Calculated properties

V_O in TiN(001)/a-HfO2/TiN(001) with 5.2 additional O/nm², interface 2, a-HfO2 side, 5.6 Å from the electrode's surface plane, site bonded to 3 Hf, 8.6×10¹³ /cm²; hybrid DFT (HSE06) (remark: one site in one model; the defect moves or rebonds away from this site; includes another atom's leaving its site; includes a wider rearrangement of the stack; not checked against measurements); E^f at EF of the metal electrode, vs. O2 molecules: 1.92 eV; ΔE for O scavenging from this site into an inner N site of the electrode, displaced N towards or into the interface (negative if favourable): 2.59 eV; energy to move O from this site to the nearer interface (negative if favorable): 0.43 eV